Calculated properties

compound, space group, case, functional, remark, result
w-AlN, -, "O–O defect pair (O_{N}–O_{N}), charge 0, C1 symmetry, atom: the defect's O with the longer distance to its nearest Al, with 3 Al as neighbours", r2SCAN, -, "on-site force constant along the stiffest axis (all other atoms fixed) 21.7 eV/Å²; on-site IFC (intermediate axis, other atoms fixed) 17.4 eV/Å²; minimum principal value of the onsite force-constant tensor Φii (all other atoms clamped) 7.85 eV/Å²"
zinc-blende InP, F-43m, "Mg on In's site next to P on In's site, charge -1, C1 symmetry, atom: the defect's P, with 3 P as neighbours", r2SCAN, further local modes may be missing, "on-site force constant along the stiffest axis (all other atoms fixed) 12.2 eV/Å²; on-site IFC (intermediate axis, other atoms fixed) 11.0 eV/Å²; minimum principal value of the onsite force-constant tensor Φii (all other atoms clamped) 5.90 eV/Å²"
ZnTe, F-43m, "vacancy–H defect pair (V_{Zn}–H_{i}), charge -1, C3v symmetry, atom: the defect's H, with 1 Te as neighbours", r2SCAN, -, "on-site force constant along the stiffest axis (all other atoms fixed) 14.9 eV/Å²; on-site IFC (intermediate axis, other atoms fixed) 0.54 eV/Å²; minimum principal value of the onsite force-constant tensor Φii (all other atoms clamped) 0.53 eV/Å²; decrease in harmonic zero-point energy on replacing hydrogen with deuterium 50 meV"
bixbyite In2O3, -, "In-site Na (Na_{In}), charge 0, C2 symmetry, atom: the defect's Na, with 6 O as neighbours", r2SCAN, -, "on-site force constant along the stiffest axis (all other atoms fixed) 8.63 eV/Å²; on-site IFC (intermediate axis, other atoms fixed) 7.52 eV/Å²; minimum principal value of the onsite force-constant tensor Φii (all other atoms clamped) 5.02 eV/Å²"
MgO, Fm-3m, "B–Ti defect pair (B_{Mg}–Ti_{Mg}), charge +3, Cs symmetry, atom: the defect's B, with 3 O and 3 Mg as neighbours", r2SCAN, -, "on-site force constant along the stiffest axis (all other atoms fixed) 42.0 eV/Å²; on-site IFC (intermediate axis, other atoms fixed) 40.9 eV/Å²; minimum principal value of the onsite force-constant tensor Φii (all other atoms clamped) 17.7 eV/Å²"
BN, F-43m, "O on N's site next to O on N's site, charge 0, Cs symmetry, atom: the defect's O with the longer distance to its nearest B, with 3 B as neighbours", r2SCAN, -, "on-site force constant along the stiffest axis (all other atoms fixed) 30.2 eV/Å²; on-site IFC (intermediate axis, other atoms fixed) 27.8 eV/Å²; minimum principal value of the onsite force-constant tensor Φii (all other atoms clamped) 21.8 eV/Å²"
HfZrO4, Pc, "C–N defect pair (C_{O}–N_{O}), polar orthorhombic phase, Hf and Zr in alternate (001) planes, charge +3, at a 4-fold site of O and a 3-fold site of O, C1 symmetry, atom: the defect's N, with 1 C, 2 Hf, 2 Zr and 4 O as neighbours", r2SCAN, the structure may be metastable in r2SCAN, "on-site force constant along the stiffest axis (all other atoms fixed) 52.4 eV/Å²; on-site IFC (intermediate axis, other atoms fixed) 20.5 eV/Å²; minimum principal value of the onsite force-constant tensor Φii (all other atoms clamped) 8.30 eV/Å²"
wurtzite GaN, -, "As–Be defect pair (As_{N}–Be_{i}), charge +2, Cs symmetry, atom: the defect's Be, with 3 N and 6 Ga as neighbours", r2SCAN, -, "on-site force constant along the stiffest axis (all other atoms fixed) 15.5 eV/Å²; on-site IFC (intermediate axis, other atoms fixed) 14.6 eV/Å²; minimum principal value of the onsite force-constant tensor Φii (all other atoms clamped) 6.35 eV/Å²"
wurtzite ZnO, P63mc, "In–N defect pair (In_{Zn}–N_{O}), charge 0, C3v symmetry, atom: the defect's N, with 3 Zn and 1 In as neighbours", r2SCAN, -, "on-site force constant along the stiffest axis (all other atoms fixed) 19.4 eV/Å²; on-site IFC (intermediate axis, other atoms fixed) 17.9 eV/Å²; minimum principal value of the onsite force-constant tensor Φii (all other atoms clamped) 17.5 eV/Å²"
monoclinic ZrO2, P21/c, "N–Si defect pair (N_{O}–Si_{Zr}), charge +2, at a 3-fold site of O, C1 symmetry, atom: the defect's Si, with 4 O and 1 N as neighbours", r2SCAN, -, "on-site force constant along the stiffest axis (all other atoms fixed) 34.8 eV/Å²; on-site IFC (intermediate axis, other atoms fixed) 30.1 eV/Å²; minimum principal value of the onsite force-constant tensor Φii (all other atoms clamped) 29.5 eV/Å²"
3C-GaP, -, "O–vacancy defect pair (O_{P}–V_{Ga}), charge 0, C3v symmetry, atom: the defect's O, with 3 Ga as neighbours", r2SCAN, -, "on-site force constant along the stiffest axis (all other atoms fixed) 10.6 eV/Å²; on-site IFC (intermediate axis, other atoms fixed) 10.6 eV/Å²; minimum principal value of the onsite force-constant tensor Φii (all other atoms clamped) 4.26 eV/Å²"
CaF2, Fm-3m, "O on F's site next to a vacancy of F, charge -1, C2v symmetry, atom: the defect's O, with 4 Ca as neighbours", r2SCAN, -, "on-site force constant along the stiffest axis (all other atoms fixed) 10.8 eV/Å²; on-site IFC (intermediate axis, other atoms fixed) 9.85 eV/Å²; minimum principal value of the onsite force-constant tensor Φii (all other atoms clamped) 8.81 eV/Å²"
4H-SiC, P63mc, "P–F defect pair (P_{Si}–F_{i}), 4H polytype, charge 0, Cs symmetry, atom: the defect's F, with 3 Si and 6 C as neighbours", r2SCAN, further local modes may be missing, "on-site force constant along the stiffest axis (all other atoms fixed) 16.7 eV/Å²; on-site IFC (intermediate axis, other atoms fixed) 16.0 eV/Å²; minimum principal value of the onsite force-constant tensor Φii (all other atoms clamped) 15.1 eV/Å²"
rutile TiO2, P42/mnm, "Al on Ti's site next to interstitial H, charge 0, C1 symmetry, atom: the defect's Al, with 6 O and 1 H as neighbours", r2SCAN, the perfect host has unstable modes in r2SCAN, "on-site force constant along the stiffest axis (all other atoms fixed) 20.7 eV/Å²; on-site IFC (intermediate axis, other atoms fixed) 15.0 eV/Å²; minimum principal value of the onsite force-constant tensor Φii (all other atoms clamped) 12.5 eV/Å²"
2H-WSe2, P63/mmc, "Cl–vacancy defect pair (Cl_{Se}–V_{Se}), 2H polytype, at the measured lattice, charge +1, C3v symmetry, atom: the defect's Cl, with 3 W as neighbours", r2SCAN, -, "on-site force constant along the stiffest axis (all other atoms fixed) 11.0 eV/Å²; on-site IFC (intermediate axis, other atoms fixed) 10.3 eV/Å²; minimum principal value of the onsite force-constant tensor Φii (all other atoms clamped) 10.2 eV/Å²"
HfO2, Pca21, "N–H defect pair (N_{O}–H_{i}), charge +2, at a 3-fold site of O, C1 symmetry, atom: the defect's H, with 1 N as neighbours", r2SCAN, -, "on-site force constant along the stiffest axis (all other atoms fixed) 40.8 eV/Å²; on-site IFC (intermediate axis, other atoms fixed) 6.44 eV/Å²; minimum principal value of the onsite force-constant tensor Φii (all other atoms clamped) 2.75 eV/Å²; decrease in harmonic zero-point energy on replacing hydrogen with deuterium 97 meV"